Crystal  Symmetry  System  Method  Remark  Result
Mg3ZrPt2  Pmc21  -  HSE  doubtful: it includes the strain energy of another functional's geometry  energy of formation -0.81 eV/atom
Co2PtNi2  I4/mmm  -  GGA-PBEsol  -  bulk modulus 243 GPa
AlNaSe2  C2/m, monoclinic  neutral antisite Se on the Na sublattice (Se_Na), cell size N_atoms = 48  r²SCAN  -  net spin moment of the cell 1 μB; largest spin moment on one atom 0.391 μB
Ga2InY5  Fmmm, orthorhombic  Tl on the In site (Tl_In), 1 in every 4 substituted  GGA-PBEsol  -  substitution energy 0.09 eV
AlY6Sb2  P-62m, hexagonal  neutral C interstitial (C_i), vs. pure elements, 27 atoms/cell  HSE  doubtful: it includes the strain energy of another functional's geometry  defect formation energy -0.59 eV
In8SeS7  Pm  As substituting for S (site 4 of 7), 1 in 14  GAM  doubtful: it includes the strain energy of another functional's geometry  substitution energy 2.15 eV
Ba2CaRuO6  I4/m  neutral Ca-on-Ba antisite, 30-atom cell, from the pure elements  MS1  not the ground state; doubtful: it includes the strain energy of another functional's geometry  defect formation energy 0.42 eV
Ga3N2P  R3, rhombohedral  In on the Ga site (In_Ga) (next to 3 N and 1 P), 1 in every 24 substituted  HSE  -  calculated widest gap near the Fermi level 1.104 eV; calculated gap between filled and empty levels 1.104 eV
Hg2BaCs2S4  C2/m, monoclinic  -  GGA-PBEsol  -  mean electron mass 0.26 m_e
Ag3PdNi4  Fmmm, orthorhombic  -  GGA-PBEsol  -  energy of formation 0.21 eV/atom
In4Zn3La2Mg  P-4m2, tetragonal  neutral antisite In on the Zn sublattice (In_Zn) (4-fold site), vs. pure elements, 30 atoms/cell  PET-OMat-S (machine-learned potential)  -  defect formation energy -0.16 eV
NaSO2(001) surface  P2/c, monoclinic  slab thickness = 11.5 Å  MACE-MPA-0 (machine-learned potential)  -  surface energy 0.29 J/m2
InYSe3  P2_1/m, monoclinic  -  HSE12  -  calculated smallest direct gap 2.558 eV
Cr2B (dichromium boride)  -  slab cut parallel to the (010) plane, thickness ≈ 7 Å, Mo substituted for the outermost Cr  MS0  doubtful  net moment 0.26 μB/atom
KPtO6I  P312  N substituting for O, 1 in 18  LDA  -  calculated gap between filled and empty levels 0.845 eV
PdPt8CaSr2  C2/m, monoclinic  neutral Sr self-interstitial (Sr_i), cell size N_atoms = 36  r2SCAN+SOC  -  density of states within about 0.4 eV of the Fermi level 0.564 states/eV per atom